Calculated properties

binary-encounter-Bethe (BEB) theory on G0W0 levels//ωB97X-D3(BJ) run on gaseous In(OMe)3, name: trimethoxoindium (remark: not checked against measurements) finished: electron-impact TICS at 100 eV = 18.8 Å², electron-impact TICS at 200 eV = 15.7 Å², electron-impact TICS at 500 eV = 9.62 Å², electron-impact TICS at 1000 eV = 5.95 Å²
rev-vdW-DF2 run on surface reaction SiH3N(C(CH3)(NCH3))(CH3)(ads) → Me-amd(ads) + SiH3(ads) on CoSi2(110) (Co/Si termination), Me-amd: N,N'-dimethylacetamidinate (remark: this method missed its lab check; it probably has a faster way to split; DFT didn't follow the whole path) finished: energy barrier for the surface reaction from the adsorbed initial state = 0.08 eV, transition-state energy relative to the gas-phase reactant = -0.95 eV
B3LYP-D4/C-PCM run on aqueous Ge(OH)3-OGe(OH)3 + F⁻ reaction (Ge–O cleavage, GeO2 cluster model), 1 further explicit water, etchant at 1 mol/L, associative path (remark: this method missed its lab check; with so few waters the barrier may be far off) finished: Gibbs energy change at 25 °C on going from the structure at the foot of the ωB97M-V barrier to the one at its top = 51.1 kJ/mol
DFT-HSE06 run on AlN, Ga–Ca defect pair (Ga_Al–Ca_Al), charge +1, spin 1, about C1 symmetry, nucleus: Ca with 5 N at 2.16 to 2.86 Å, part of the defect, 2.22 Å from the atom with the most spin (remark: the isotropic part lacks core polarization) finished: a_iso for calcium-43 = -22.1 MHz, anisotropic ⁴³Ca hyperfine constant b (A∥ = a + 2b) = 3.45 MHz
ωB97M(2) with measured sublimation enthalpies run on WCl6 (g) + 3 CH3CH(CH3)OH (g) = W (s) + 3 CH3C(CH3)O (g) + 6 HCl (g) (remark: the same calculation in ωB97M-V missed its lab check) finished: heat of reaction at 298 K (ΔH) = 2.09 eV
r2SCAN+rVV10 with PBEsol's Born charges and ε∞ run on rutile TiO2 with 1 Gd for Ti and 1 F for O in 16 formula units, lowest arrangement found, stress-free, space group Cm, the ideal rutile cell's axes a ≤ b, single domain at 0 K and fixed strain (remark: this method missed its lab check; the rutile cell can't hold a distortion that may lower it; the cell is polar, so this may be a frozen ferroelectric's response; undoped rutile TiO2 comes out much too soft) finished: large-signal permittivity along c over ±1 MV/cm = 205, Pc(Ec = 1 MV/cm) − Pc(0) for a field along c = 18.05 μC cm⁻², energy-storage density W at E = 1 MV/cm (E ∥ c) = 8.88 J/cm³
HSE06-D3(BJ)//r2SCAN+rVV10 run on fluorinated m-ZrO2(-111) at 18.0 F/nm², etch step *ZrF4 + HCl(g) → *ZrF4-Cl + H (on 1 O), where Cl is shared with Zr (HCl splitting its H-Cl bond), at a site with one Zr that starts bonded to O at 1.97, O at 1.99, O at 2.24, F at 2.02, F at 2.07, F at 2.16 and F at 2.36 Å, 1.33 nm² cell (remark: not checked against measurements; a lower path may exist; the saddle may be that of another motion; the surface is metastable, as it has a lower form) finished: barrier height ΔE‡ above the adsorbed pre-reaction complex = 1.49 eV, transition state energy ETS referenced to the free reactants = 1.04 eV, overall energy barrier (largest rise from any state to a later one) = 1.50 eV
ωB97X-D3(BJ) run on gas-phase reaction Hf(MeCp)2(CH3)2 + cyclo[OSiH2OSiH2OSiH2] → Hf(OSiH2OSiH2OSiH2(cyclo[C(CH3)CHCHCHCH]))(MeCp)(CH3)2, second reactant: a molecular model of a siloxane ring of three Si; surface modeled: silica (remark: another of the model's groups binds in the highest saddle, which may lie too low) finished: entropy of activation at 298 K and 1 bar (singlet pathway, from separated reactants) = -205.3 J/(mol K), zero-point energy correction to the activation enthalpy from separated reactants (singlet pathway) = 3.8 kJ/mol
DFT-r2SCAN run on TiN in Fm-3m, cleavage through a sheet of Si on Ti sites in the (100) plane, 2.79 Si per nm² or 1 per 4 primitive cells of the plane, neutral cell, cut between atomic planes 2.12 Å apart, with Ti and N outermost on both sides finished: normal traction Tn at rigid opening δ = 2.2 Å = 2.39 GPa
r2SCAN-D4//ωB97X-D3(BJ) run on the reactant complex of the gas-phase ligand exchange TaH3I2 + AlH3 → TaH4I + AlH2I, singlet (remark: not checked against measurements) finished: enthalpy minus the summed enthalpies of the isolated reactants, all at 298 K = -191.1 kJ/mol
ωB97M-V/C-PCM//B3LYP-D4 run on the aqueous oxidation of the Ge-Si bond of Ge(OH)2-Si on an edge of a ten-atom cage cut from silicon and capped with H, as on a (100) face, with Si elsewhere (a cluster model of SiGe) by H2O2, 3 further explicit waters, etchant at 1 mol/L, multistep oxidation (remark: this method missed its lab check) finished: relative Gibbs energy of the pre-reactive complex (25 °C, separated reactants as zero) = 10.2 kJ/mol, Gibbs free energy of the first transition state (Si-O bond formation and 2 H transfers) relative to the separated reactants at 25 °C = 79.4 kJ/mol, relative Gibbs free energy of Int1 (bond unbroken, 25 °C, separated reactants = 0) = 57.3 kJ/mol, ΔG(separated reactants → intermediate 2) at 25 °C (bond cleavage with no replacement) = 42.5 kJ/mol, Gibbs energy of the third transition state relative to the separated reactants (Ge-O forms, O-O breaks and 2 H transfers, 25 °C) = 78.5 kJ/mol, G(product complex) − G(separated reactants) at 25 °C = -421.1 kJ/mol
r2SCAN+rVV10//rev-vdW-DF2 run on NH2 overlayer on RuAl(110) with both Al and Ru exposed, 1.01 nm² cell (remark: not checked against measurements; the slab's lower magnetic state isn't used) finished: E_f per adsorbate at 13.8 nm⁻² (average, referenced to NH3(g) and H2(g)) = -0.21 eV